Crystal  Symmetry  Case  Theory  Remark  Result
Cu(100) (clean surface)  -  ordered monolayer of the thiol C11H22S (R-SH → RS* + ½ H2, R = undec-10-enyl), coverage 4.51 molecules nm⁻², 2 per surface cell  rev-vdW-DF2  this kind of calculation missed its lab check; without the metal adatoms that real thiolates bind  ML thickness (top atom of uncoated substrate to top atom of film, leaving out H) 13.1 Å
monoclinic HfO₂  -  complex of Mg incorporated on the Hf sublattice and Ta incorporated on the Hf sublattice, charge 0, spin 1/2, about C1 symmetry, nucleus: Ta with 7 O at 1.88 to 2.27 Å, part of the defect, 3.72 Å from the atom with the most spin  DD-PBE0 on HSE06 geometries  this charge is never the stable one  net spin within the atom's Voronoi cell -0.001 electrons
zinc-blende GaAs  -  complex of O incorporated on the As sublattice and H in an interstitial position, charge +2, Cs symmetry, local vibrational mode: the highest of 5, mainly a stretch of O-H  DFT (r2SCAN)  -  H→D isotope shift of the defect's harmonic vibrational frequency -980.4 cm^-1; H/D wavenumber ratio in the harmonic approximation on deuteration of the defect 1.374; harmonic wavenumber shift Δν on substituting ¹⁸O for ¹⁶O at the defect's oxygen site -11.7 cm^-1
bare (100) surface of TiN  -  ordered monolayer of the phosphonic acid C11H23O3P (R-PO(OH)2 → RPO3H* + ½ H2, R = undec-10-enyl), coverage 3.2 molecules nm⁻², 2 per surface cell  optB88-vdW on rev-vdW-DF2 geometries  this kind of calculation missed its lab check; such changes were mostly too negative; noisy by about 0.05 eV  work-function modification Δϕ due to the coating 0.60 eV
(101) surface of α-cristobalite SiO₂ with 4.9 Q³ silanols/nm²  -  band of the bend of OH bonded to Ru and Si (one mode per cell) at the reacting site after the step O-Ru(C5H5)* + H2O → O-Ru(OH)* + CpH (earlier: RuCp2 binds at O-H and loses Cp as CpH), cell covering 1.6 square nanometres  r2SCAN+rVV10  not checked against measurements; the product may have lower forms  per-cell infrared absorption intensity for light polarized normal to the surface 30 km/mol
clean (100) surface of MgO  -  ligand transfer O* + COF2 → O-COF* + F*, which hands F to a top Mg atom (originally bonded to 5 O), simulation cell with a 1.41 nm² cross-section parallel to the surface  HSE06-D3(BJ)//r2SCAN+rVV10  not checked against measurements; a lower path may exist; the saddle may be that of another motion  intrinsic barrier from the adsorbed state 0.70 eV; transition state energy with respect to the separated reactants -0.74 eV; reverse barrier 0.01 eV
Mo  Im3̄m  substitutional-interstitial Si-H pair (Si on the Mo site), separated by 4.75 Å, 1 host atom adjacent to both, 4 Mo around H, 108-site supercell  RPBE on rescaled r2SCAN geometries  not checked against measurements  pair binding energy (positive when binding is favorable) 0.015 eV
am-Al₂O₃ with a surface OH concentration of 7.2 per nm²  -  surface O atom (bonded to H and Al, and to Hf of the adsorbate; level with the adsorbate-free surface's top heavy atom) beside intact adsorbed Hf(OiPr)4, at a coverage of 0.45/nm²  r2SCAN on r2SCAN+rVV10 geometries  one small patch, and a learned potential made the glass; the surface is metastable, as it has a lower form  ground-state Bader charge of O -1.47 e; final-state partial charge on O from Bader analysis, including the charge of the core hole -0.86 e
beta-Si₃N₄  -  complex of C incorporated on the Si sublattice and a N vacancy defect, on N bonded to 3 Si at 1.74 Å on average, magnetization 1 μB per cell at charge -2 and 0 μB per cell at charge -3, not the lowest-energy form at charge -3  HISS  the same atoms are lower as another defect; such barriers missed their lab check, and real ones can be far lower  classical electron capture barrier at charge -2 from the configuration coordinate diagram 0.08 eV; Marcus barrier height for electron trapping at the defect with charge -2 0.08 eV
polar orthorhombic (Pca21) ZrO2 with Gd on 12.5% of the cation sites and F on 6.25% of the anion sites  -  stress-free, one quasi-random Zr28Gd4O60F4 cell, uniform polarization reversal through the tetragonal structure  r2SCAN+rVV10  the tetragonal structure is distorted  mean anion travel with respect to the cation sublattice 0.553 Å; anion effective charge Z_eff averaged over its displacement -1.85 e
CH₃ adsorbate on the CoAl(110) slab with mixed Al–Co termination and a pre-existing adlayer of 3.3 CH₂CHCH₂ units per nm²  -  0.91 nm² of surface per periodic cell  rev-vdW-DF2  -  Bader charge on the adsorbate (net) -0.60 e; work function change upon adsorption, ΔΦ -0.18 eV; highest-frequency harmonic mode of the adsorbate 2875 cm^-1
polar orthorhombic (Pca21) Hf0.5Zr0.5O2 with Ga on 3.12% of the cation sites, Sc on 3.12% of the cation sites and compensating vacancies on 1.56% of the O sites  -  stress-free, one quasi-random Hf15Zr15GaScO63 cell  r2SCAN+rVV10  -  ⟨δ_polar⟩ of the anions from fluorite sites 0.265 Å
amorphous Ga-Zn oxide (Ga:Zn = 5:1)  -  Ga atom (bonded to 4 O at 1.82 to 1.87 Å) (the lower in coupling of 2 such), defect-free, quenched sample 7  HSE06 on r2SCAN geometries  such values missed their lab check; a learned potential made the glass  NQCC C_Q for Ga-71 -11.3 MHz
an O vacancy near the interface of GeO2 on Ge(110)  -  3.3 Å into the amorphous GeO2 from interface 1, at a site bonded to 2 Ge, Fermi level at the VBM of Ge, against O2 molecules  HISS  one site in one model; not checked against measurements  formation energy of the 0 charge state 3.05 eV
gaseous V(NMe2)  -  name: (dimethylamido)vanadium  binary-encounter-Bethe (BEB) theory on G0W0 levels//ωB97X-D3(BJ)  not checked against measurements  total electron-impact ionization cross section at the peak 14.4 Å²; electron ionization (EI) cross-section peak energy 70 eV
PtF* + * → Pt* + F* on Pt(111), with * a surface site  -  -  rev-vdW-DF2  this method puts whole depositions too far uphill  ΔrE for separately adsorbed species 0.92 eV